First-principles data

GeSiC2 (R3m), neutral Ge vacancy (V_Ge), 28-atom cell, from the pure elements / PET-OMat-S (machine-learned potential) / defect formation energy 4.68 eV